DFT results

RhPoBr in C2/m, sheet, 2 layers | PET-MAD-S 1.6+D3(BJ) (machine-learned potential) | cleavage energy E$_{cl}$: 0.46 J/m2
FeIrB in Fdd2, No. 43 | r²SCAN+rVV10 | net magnetization: 0.97 μB/atom
RuPtNi3Al3 in Amm2 | r²SCAN | atomic volume: 12.5 A^3/atom
Ca3PdNi in P21/m | r²SCAN | smallest interatomic separation: 2.246 Å
Ru$_{5}$AuGa$_{6}$ in Immm, No. 71 | HSE06 | calculated bandgap: 0.00 eV
(10$\bar{1}$0) YNi$_{2}$In surface in P6$_{3}$/mmc, No. 194, t$_{film}$ = 11.3 Å | PBEsol | surface energy γ: 1.74 J/m2
bismuth telluride in R3m, No. 160, 2D sheet, 3 ML | rVV10 (remark: doubtful) | ionization energy: 5.21 eV; vs lab value: Bi2Te3 (R-3m): ionisation energy 5.3 eV (photoemission threshold)
AgCu in P4/mmm, No. 123 | HSE06 | density of states within about 0.2 eV of the Fermi energy: 0.258 states/eV per atom
Nb$_{3}$Ru in Fm$\bar{3}$m, No. 225, neutral C$_\text{i}$, 32-atom supercell | r²SCAN+rVV10 | density of states within about 0.4 eV of the Fermi energy: 0.572 states/eV per atom
B1 gallium nitride, Au$_\text{Ga}$, 1 out of 16 | r²SCAN | average distance from the impurity site to the 6 nearest atoms: 2.221 Å | relative change in volume per atom: 3.190 %
NiAuSn$_{3}$ in P2$_{1}$/c, No. 14 | SevenNet-0 (machine-learned potential) | formation energy: -0.18 eV atom⁻¹
Ta4VGe3 in C2/c, neutral Ge-on-Ta antisite, 32-atom cell, from the pure elements | HSE06 (remark: doubtful: it includes the strain energy of another functional's geometry) | energy of formation: 2.18 eV